DFT results

Compound  Symmetry  System  Functional  Remark  Result  experiment
VSc3KP4  P-43m  (001) plane strained biaxially by -2.4%  LDA  -  density of states within about 0.2 eV of the Fermi level 1.088 states/eV per atom; energy relative to the unstrained cell 5.487 meV/atom; mean in-plane stress, positive in tension -1.465 GPa  -
TiTaSe2Te2  P3m1  -  PBE  -  density of states within about 0.2 eV of the Fermi level 0.678 states/eV per atom  -
Co4WAl  F-43m  -  r2SCAN  -  density of states within about 0.2 eV of the Fermi level 0.977 states/eV per atom; spin polarisation near the Fermi level -34.35 %; largest spin moment on one atom 1.379 μB  -
NiAl2Co  Cm  -  LDA (VWN)  -  density of states within about 0.2 eV of the Fermi level 0.510 states/eV per atom; mean Fermi velocity 3.382 10⁵ m/s  -
ReNbS2Se2  R3m  (0001) plane strained biaxially by +3%  PBE  doubtful: the average over energy may be far from the value at the Fermi level itself, and can even change the other way  density of states within about 0.2 eV of the Fermi level 0.656 states/eV per atom  -
ScGe2InTe5  P3m1  -  LDA  -  density of states within about 0.2 eV of the Fermi level 0.437 states/eV per atom  -
PtCoRuTa  P4mm  -  LDA  -  density of states within about 0.2 eV of the Fermi level 1.041 states/eV per atom; mean Fermi velocity 2.301 10⁵ m/s  -
TiBiFe2O6  R3  -3% biaxial strain in the (11-20) plane  PBEsol  -  density of states within about 0.2 eV of the Fermi level 0.730 states/eV per atom; largest spin moment on one atom 3.483 μB; energy relative to the unstrained cell 12.65 meV/atom; mean in-plane stress, positive in tension -6.012 GPa  -
rock-salt YSe  Fm-3m  -  SCAN  -  density of states within about 0.2 eV of the Fermi level 0.492 states/eV per atom; mean Fermi velocity 8.582 10⁵ m/s  -
neodymium monoselenide  Fm-3m  lattice fixed to that of NdTe  LDA  doubtful  density of states within about 0.2 eV of the Fermi level 3.199 states/eV per atom  -
ZnCu  Pm-3m  lattice fixed to that of AuZn  LDA (VWN)  -  density of states within about 0.2 eV of the Fermi level 0.279 states/eV per atom; mean Fermi velocity 13.23 10⁵ m/s  -
zincblende gallium bismide  -  (110) plane strained biaxially by -1%  PBE  -  density of states within about 0.2 eV of the Fermi level 0.126 states/eV per atom; energy relative to the unstrained cell 1.415 meV/atom; mean in-plane stress, positive in tension -0.662 GPa  -
Ru2CaGe2  I4/mmm  -  LDA  -  density of states within about 0.2 eV of the Fermi level 0.486 states/eV per atom  -
B2 MoW  -  -  PBE  -  density of states within about 0.2 eV of the Fermi level 0.542 states/eV per atom; energy relative to the Ama2 structure -95.17 meV/atom  -
FeNiB2  I-4m2  +3.6% biaxial strain in the (100) plane  PBE  -  density of states within about 0.2 eV of the Fermi level 0.592 states/eV per atom; spin polarisation near the Fermi level -18.33 %; largest spin moment on one atom 1.466 μB; energy relative to the unstrained cell 24.03 meV/atom; mean in-plane stress, positive in tension 12.93 GPa  -
In2PSb  P3m1  -  PBE+D3(BJ)  -  density of states within about 0.2 eV of the Fermi level 0.052 states/eV per atom  -
In4PAsSb2  R3m  (0001) plane strained biaxially by +2%  r2SCAN+rVV10  doubtful  density of states within about 0.2 eV of the Fermi level 0.026 states/eV per atom  -
Co5NbTa2Ti2  P4/mmm  -  r2SCAN  -  density of states within about 0.2 eV of the Fermi level 1.084 states/eV per atom  -
cobalt disilicide  P-3m1  at 4 GPa  r2SCAN  -  density of states within about 0.2 eV of the Fermi level 0.486 states/eV per atom; mean Fermi velocity 4.782 10⁵ m/s  -
Ni4SiGe3  Pm  +2% biaxial strain in the (010) plane  PBE  -  density of states within about 0.2 eV of the Fermi level 0.348 states/eV per atom; mean in-plane stress, positive in tension 1.780 GPa  -
HfMoN2  P-3m1  +1.5% uniaxial strain along [1-100]  optB88-vdW  -  density of states within about 0.2 eV of the Fermi level 0.342 states/eV per atom  -
Ti5Lu  P6/mmm  -  PBE  -  density of states within about 0.2 eV of the Fermi level 1.970 states/eV per atom  -
RuCoGeSi  P4mm  -3% biaxial strain in (110), no Poisson relaxation  r2SCAN  -  density of states within about 0.2 eV of the Fermi level 0.534 states/eV per atom; mean Fermi velocity 2.880 10⁵ m/s; energy relative to the unstrained cell 40.48 meV/atom; mean in-plane stress, positive in tension -18.36 GPa  -
AuB3As3  Pm  lattice fixed to that of AuB3P3  SCAN  -  density of states within about 0.2 eV of the Fermi level 0.144 states/eV per atom  -
AuMn  Pm-3m  -  PBE  not the ground state  density of states within about 0.2 eV of the Fermi level 0.570 states/eV per atom; mean Fermi velocity 6.623 10⁵ m/s; spin polarisation near the Fermi level -45.69 %; largest spin moment on one atom 3.932 μB  AuMn (CsCl type, tetragonally distorted at room temperature, P4/mmm): ordered moment 4.6 μB (for Mn, extrapolated to 0 K)
Ti2SiGe  C2/m  -2.4% biaxial strain in the (010) plane  PBEsol  -  density of states within about 0.2 eV of the Fermi level 0.489 states/eV per atom; energy relative to the unstrained cell 11.92 meV/atom; mean in-plane stress, positive in tension -5.308 GPa  -
Ti2CN  R-3m  -  rVV10  -  density of states within about 0.2 eV of the Fermi level 0.333 states/eV per atom  -
WMoP3Bi  Cm  -  PBEsol  -  density of states within about 0.2 eV of the Fermi level 0.201 states/eV per atom  -
full-Heusler Rh2MnGe  -  -  AM05  -  density of states within about 0.2 eV of the Fermi level 0.528 states/eV per atom; mean Fermi velocity 3.677 10⁵ m/s; spin polarisation near the Fermi level 8.26 %; largest spin moment on one atom 3.781 μB  -
WZrSi2  Pmmm  -  LDA  -  density of states within about 0.2 eV of the Fermi level 0.550 states/eV per atom; mean Fermi velocity 5.442 10⁵ m/s  -
SnCuO2  -  two-dimensional crystal, uniaxial strain εxx = -1%, x ∥ shortest lattice vector  PBE  doubtful  density of states within about 0.2 eV of the Fermi level 0.222 states/eV per atom  -
L12 scandium trialuminide  -  at 8 GPa  r2SCAN  -  density of states within about 0.2 eV of the Fermi level 0.273 states/eV per atom; mean Fermi velocity 8.425 10⁵ m/s  -